Computed values

Formula & Symmetry & System & Functional & Remark & Result \\
\hline
CH2(ads) on Ru(0001) at a preadsorbed hfac coverage of 1.3 nm⁻² & - & 1.59 nm² cell, hfac: hexafluoroacetylacetonate & RPBE//rev-vdW-DF2 & the same calculation in rev-vdW-DF2 missed its lab check on clean surfaces & ΔE_f [CH4(g)/H2(g) reference] 0.88 eV \\
OsAl & Pm-3m & Cu migration by the vacancy mechanism, on Al's site, paired with a vacancy of Al & r²SCAN & not checked against measurements; in the lowest pair an atom of Os has filled the Al vacancy and left its own site empty & solute–vacancy binding enthalpy at 0 K (positive when the pair is bound) 0.20 eV \\
SiI3CH3* → CH3* + SiI3* on Si/Ti-terminated Ti5Si3(0001) & - & - & r2SCAN+rVV10//rev-vdW-DF2 & not checked against measurements; run without spin, with rev-vdW-DF2's change with spin added; the program warned about an electronic state & reaction energy at infinite separation of the adsorbed species -2.62 eV \\
antimony telluride (Sb2Te3) & - & primary Sb recoil, tetradymite structure, bonded to 6 Te, 140-atom cell at 0 K, at r2SCAN+rVV10's lattice, kicked about 3° off [0001], 53° from pointing at a bonded neighbour, on a line that passes 2.2 Å from the Te atom 4.8 Å ahead, one trajectory after a recoil of 4.38 eV & r2SCAN molecular dynamics & - & distance between the recoiling atom and its original site 82.1 fs into the recoil 1.54 Å; distance between the recoiling atom and its original site 119.6 fs into the recoil 1.80 Å; distance between the recoiling atom and its original site 172.1 fs into the recoil 2.07 Å; distance between the recoiling atom and its original site 254.6 fs into the recoil 2.65 Å; distance between the recoiling atom and its original site 382.1 fs into the recoil 3.20 Å; distance between the recoiling atom and its original site 577.1 fs into the recoil 3.01 Å \\